Computed values

Compound	Space group	Theory	Remark	Magnetic moment [Bohr magnetons per atom]
Cl₄FU	I4/m	r2SCAN+rVV10	-	0.00
Sr2CaZr3O9	P4/mmm	r2SCAN+rVV10	-	0.00
P₂Ru₄Zn	I4/mmm	r2SCAN meta-GGA	-	0.00
Ag₅Au₃S₄	P1	r2SCAN meta-GGA	-	0.00
Mg₅Se₄Te	I4̄m2	r2SCAN meta-GGA	-	0.00
Ca₂Ga₃Ge	P3m1	r2SCAN+rVV10	-	0.00
Zr10In3Bi3	P-62m	r2SCAN meta-GGA	-	0.00
Fe4Ni3	P-1	r2SCAN+rVV10	-	1.90
HfO₉V₃	P2₁/c	r2SCAN+U	the magnetic order is undecided	0.08
Cu₄In	I4/m	r2SCAN meta-GGA	-	0.00
Br₂Ca₂CuO₂	I4/mmm	r2SCAN+rVV10	-	0.00
Sb₃Ti₅	Pnma	r2SCAN meta-GGA	the magnetic order is undecided	0.00